Simulation summary

formula, symmetry, system, theory, average strain perpendicular to the loading direction [%]
silver scandium selenide AgScSe2, "I41/amd, tetragonal", uniaxial strain ε = +1% along [110], PBE, -0.484
BaBrPYb, "R3m, rhombohedral", uniaxial strain ε = -3.6% along [0001], PBE, 0.932